Computed values

At the GGA-PBE level, ordered Hf0.25Zr0.75O2 (Pmm2) (remark: without LO-TO splitting) shows a highest-frequency Γ mode without LO–TO splitting of 676 cm-1.

At the GGA-PBE level, ordered SnS0.5Se0.5 (R-3m) (biaxial ε∥ = -1%, (10-10) plane) (remark: without LO-TO splitting) shows a highest-frequency Γ mode without LO–TO splitting of 178 cm-1.